At the r2SCAN+rVV10 level, a C atom (bonded to H and 2 C, and to Mo of the surface; C-C 1.43 to 1.45 Å, C-surface Mo 2.53 Å; one of 3 alike) of intact adsorbed benzaldehyde on adsorbate-free Mo (110) facet (coverage 0.89 per nm²) shows a C-H bond distance of 1.09 Å and a height above the topmost non-hydrogen atom of the adsorbate-free surface of 2.2 Å.
At the r2SCAN+rVV10 level, a C atom (in C4H10N; bonded to 2 H, N and C; one of 2 alike) of reacted SiH2(NEt2)2 (split into C4H12NSi (on O) and C4H10N (on Si)) on dehydrated amorphous SiO2 with strained, exposed Si sites and 1.4 free OH/nm² (coverage 0.69 per nm²) (remark: one small patch, and a learned potential made the glass; the surface is metastable, as it has a lower form; other products may be lower) shows a C-H bond distance of 1.09 Å, a C-N bond distance of 1.47 Å, a d_C-C of 1.52 Å and a height above the topmost non-hydrogen atom of the adsorbate-free surface of 1.0 Å.
According to r2SCAN+rVV10, a C atom (in C2H5N; bonded to 3 H and N) of the adsorbed product of the step NMe2* → MeN=CH2* + H* (earlier: NMe2 is adsorbed alone) on adsorbate-free Ru (0001) facet (coverage 0.99 per nm²) (remark: the product may have lower forms) has a C-H bond distance of 1.10 Å, a C-N bond distance of 1.46 Å and a height above the topmost non-hydrogen atom of the adsorbate-free surface of 2.8 Å.
At the r2SCAN+rVV10 level, a C atom (in CH3; bonded to 3 H, and to Si of the surface) of reacted AlMe3 (split into C2H6AlF (with F from the slab, on F) and CH3 (on Si)) on Si(100)-(2×1):F with F–Si–Si–F dimers (coverage 0.85 per nm²) (remark: other products may be lower) shows a C-H bond distance of 1.09 Å, a C–Si bond length to the surface of 1.88 Å and a height above the topmost non-hydrogen atom of the adsorbate-free surface of 0.3 Å.
At the r2SCAN+rVV10 level, a C atom (bonded to H, 2 C and Hf; one of 5 alike) of intact adsorbed HfCp(NMe2)3 on bare m-HfO2(-111) surface (coverage 0.76 per nm²) shows a C-H bond distance of 1.08 Å, a length of the shortest carbon–carbon bond of 1.41 Å, a maximum bond distance r_max(C–C) of 1.42 Å, a C-Hf bond distance of 2.52 Å and a height above the topmost non-hydrogen atom of the adsorbate-free surface of 4.0 Å.
According to r2SCAN+rVV10, a C atom (bonded to 3 H and C; C-C 1.53 Å) of intact adsorbed AlEt3 on Al2O3 (amorphous, 7.2 surface F per nm²) (coverage 0.90 per nm²) (remark: one small patch, and a learned potential made the glass; the surface is metastable, as it has a lower form; partly dissociated, with a bond stretched by over 18%; a bond of the surface opens) has a C-H bond distance of 1.09 Å and a height above the topmost non-hydrogen atom of the adsorbate-free surface of 1.5 Å.
According to r2SCAN+rVV10, a C atom (bonded to H and 2 C, and to Ru of the surface; one of 2 alike) of intact adsorbed pyrrole on clean RuAl(110) (coverage 1.00 per nm²) has a C-H bond distance of 1.08 Å, a length of the shortest carbon–carbon bond of 1.43 Å, a maximum bond distance r_max(C–C) of 1.48 Å, a C–Ru bond length to the surface of 2.20 Å and a height above the topmost non-hydrogen atom of the adsorbate-free surface of 2.2 Å.
According to r2SCAN+rVV10, a C atom (in C2H5O; bonded to 3 H and C) of reacted Si(OEt)4 (split into C6H15O3Si (on Ir and O) and C2H5O (on Ir)) on Ir(111)-(2×2) with 0.25 ML of O in fcc sites (coverage 0.98 per nm²) (remark: other products may be lower) has a C-H bond distance of 1.09 Å, a d_C-C of 1.52 Å and a height above the topmost non-hydrogen atom of the adsorbate-free surface of 2.2 Å.
At the r2SCAN+rVV10 level, a C atom (in C6H6N; bonded to H and 2 C; one of 2 alike) of the adsorbed product of the step aniline → NHPh* + H* (aniline dissociates at a bond to H) on adsorbate-free Co (0001) facet (coverage 1.19 per nm²) (remark: the product may have lower forms) shows a C-H bond distance of 1.09 Å, a d_C-C of 1.43 Å and a height above the topmost non-hydrogen atom of the adsorbate-free surface of 2.1 Å.